First-principles data

r2SCAN meta-GGA gives a (312) slab of Hf2Si (I4/mcm) a work function of 3.81 eV.
r2SCAN meta-GGA predicts that a (01-12) slab of Ni7Nb6 (R-3m) has a work function of 4.23 eV.
r2SCAN+rVV10 predicts that a (0001) slab of SnSb3 (R-3m) has a work function of 4.73 eV.
r2SCAN meta-GGA gives the (100) surface of Ti3PdO (I4/mcm) a work function of 3.21 eV.
r2SCAN meta-GGA gives a (20-21) slab of ordered Hf0.25Zr0.75 (P63/mmc) a work function of 3.82 eV.
r2SCAN meta-GGA gives a (11-20) slab of Al2Cu4Ti3 (P-3m1) a work function of 4.33 eV.
r2SCAN meta-GGA gives a (10-12) slab of Mn2Ti Laves phase a work function of 3.86 eV.
r2SCAN meta-GGA predicts that a (131) slab of Pd8Fe3 (Cmmm) has a work function of 4.49 eV.
In the lab, YSi2 (phase not stated) shows a work function of 3.48 eV (thermionic emission). r2SCAN meta-GGA predicts that a (11-22) slab of AlB2-type YSi2 has a work function of 3.85 eV.
r2SCAN meta-GGA predicts that a (21-31) slab of hexagonal V2N has a work function of 3.80 eV.
r2SCAN meta-GGA predicts that a (120) slab of Cd9Pd4Y11 (Cmmm) has a work function of 3.60 eV.
r2SCAN meta-GGA gives a (111) slab of PdSe (P42/m) a work function of 5.01 eV.
r2SCAN meta-GGA predicts that a (210) slab of TiScP (Pnma) has a work function of 3.56 eV.
r2SCAN meta-GGA gives the (221) surface of MgTi3 (Pm-3m) a work function of 3.64 eV.
r2SCAN meta-GGA gives a (010) slab of Ti3Hf2Ge4 (Pnma) a work function of 4.90 eV.
r2SCAN+rVV10 gives a (100) slab of Pb2La5Sb (Pbam) a work function of 2.44 eV.
r2SCAN+rVV10 predicts that a (10-1) slab of AuRuSb6 (C2/m) has a work function of 4.90 eV.
r2SCAN meta-GGA predicts that a (100) slab of Ta3Dy2Ge4 (P21/c) has a work function of 4.22 eV.
r2SCAN meta-GGA gives the (150) surface of HfPtZn2 (Cmcm) a work function of 3.96 eV.
r2SCAN meta-GGA predicts that a (110) slab of AlCu4 (P213) has a work function of 4.67 eV.
r2SCAN meta-GGA predicts that a (110) slab of Zn4Pt2Pr (P42/mnm) has a work function of 4.01 eV.
r2SCAN meta-GGA gives a (010) slab of Ir7Fe5 (Cmmm) a work function of 4.66 eV.
r2SCAN meta-GGA gives a (111) slab of B2 AgSc a work function of 3.21 eV.
r2SCAN meta-GGA gives a (10-10) slab of Zn6Gd2Ge3 (P-62m) a work function of 3.73 eV.